Crystal & Symmetry & System & Functional & Remark & Result & lab value \\
\hline
Hf7WO16 & P1 & (111) slab & r2SCAN meta-GGA & may be polar & surface energy γ 1.5 J/m^2 & - \\
TiO2 & Pbca & - & r2SCAN meta-GGA & - & shear modulus G 106 GPa; Young modulus 273 GPa & TiO2 (phase not stated): shear modulus 110 GPa (typical, dense ceramic), Young's modulus 283 GPa (298 K, isotropic average from single-crystal elastic constants) \\
K2CuVSe4 & Fddd & - & r²SCAN+rVV10 & - & calculated minimum direct band gap 1.36 eV & - \\
Zr3Pt10Au2 & P3m1 & - & DFT (PBEsol) & - & magnetic moment 0.0 μB per atom & - \\
Hg2CdZnS4 & I-42m & (001) slab & r2SCAN meta-GGA & - & surface energy γ 0.2 J/m^2 & - \\
Zr4MoRuC2N2 & Pmma & (001) surface & r2SCAN meta-GGA & - & surface energy γ 1.3 J/m^2 & - \\
NaTl4In5Se10 & R-3m & - & the study of doping limits (r²SCAN+rVV10, against HSE06's band edges) & - & n-type doping limit below the conduction band minimum -0.30 eV; lowest Fermi level attainable by p-type doping, referenced to the VBM -0.38 eV & - \\
zinc-blende GeC & F-43m & - & r2SCAN meta-GGA & - & ρ 5.90 g/cc; cohesive energy Ec 5.38 eV/atom & - \\
Rb22Zn5As10O & P-1 & - & r²SCAN+rVV10 & - & shear modulus G 6 GPa; Young modulus 16 GPa & - \\
WNiPt & C2/c & (13-1) surface, no spin & r2SCAN meta-GGA & - & workfunction 5.1 eV & - \\
Zn2Ga4Se5S3 & P21 & - & r2SCAN meta-GGA & - & magnetic moment 0.0 μB per atom & - \\
Co2AlGe & Pmma & - & r2SCAN meta-GGA & - & magnetic moment 0.3 μB per atom & - \\
Fe2Pt & I4/mmm & (102) slab & r2SCAN meta-GGA & - & surface energy γ 1.9 J/m^2 & - \\
DyTm3O6 & Ibca & - & r2SCAN meta-GGA & - & shear modulus G 73 GPa; Young modulus 190 GPa & - \\
LaZrN2 & R-3m & - & r²SCAN+rVV10 & - & volume per atom 15 Å³/atom & - \\
NaLiO & Pnma & (001) surface & r2SCAN meta-GGA & - & surface energy γ 0.7 J/m^2 & - \\
Ca2NbO4 & Pbca & - & r2SCAN meta-GGA & - & magnetic moment 0.0 μB per atom & - \\
Li2BaGeTe4 & I-42m & (100) slab & r²SCAN+rVV10 & - & ionization potential (IP) 5.8 eV & - \\
BeCo2O4 & Fd-3m & - & r2SCAN meta-GGA & - & K0 247 GPa & - \\
BeNiAl4O8 & R-3m & (01-15) slab & r²SCAN+U & - & ionization potential (IP) 6.0 eV & - \\
ZrCrGe & Pnma & - & r2SCAN meta-GGA & - & K0 122 GPa & - \\
Cs8Pb7SnO12 & P21/m & (100) slab & DD-RSH-CAM, as a correction to r²SCAN & - & E_vac − E_VBM (DD-RSH-CAM) 4.23 eV; electron affinity (EA) from the DD-RSH-CAM hybrid functional -0.01 eV & - \\
KMgAl3N4 & P-1 & - & HSE06 hybrid DFT & - & calculated electronic band gap 4.5 eV & - \\
GaSbO4 & I41md & - & HSE06 hybrid DFT & - & calculated minimum direct band gap 2.84 eV; bandgap calculated with spin–orbit coupling (SOC) 2.84 eV & - \\
KBaZrNbO6 & F-43m & - & r2SCAN meta-GGA & - & shear modulus G 105 GPa; Young modulus 262 GPa & - \\
BaLa12Sn2TcO24 & R-3 & - & HSE06 hybrid DFT & - & calculated electronic band gap 1.4 eV & - \\
K5TeSe2 & I4/m & - & r2SCAN meta-GGA & - & magnetic moment 0.0 μB per atom & - \\
Sr2ScAsO6 & Fm-3m & - & HSE06 hybrid DFT & - & calculated electronic band gap 5.2 eV & - \\
NaLiPbPt2Ir4B7N7Te12 & P3 & - & r²SCAN+rVV10 & - & formation energy per atom -0.8 eV/atom & - \\
NbMo3O11 & P21/c & - & r²SCAN+rVV10 & - & largest site-resolved magnetic moment 0.17 Bohr magnetons; saturation magnetisation μ_0M_s 0.03 T; unsigned degree of spin polarisation at EF 11 % & - \\
Ag3AsO4 & I-42m & - & r2SCAN meta-GGA & - & ρ 6.24 g/cc; ΔE vs. competing phases 43 meV atom⁻¹; cohesive energy Ec 3.57 eV/atom & Ag3AsO4 (P-43n): density 6.66 g/cm³ (298 K) \\
La7Cu16SnO32 & P1 & - & HSE06 hybrid DFT & the magnetic order is undecided & magnetic moment 0.2 μB per atom & - \\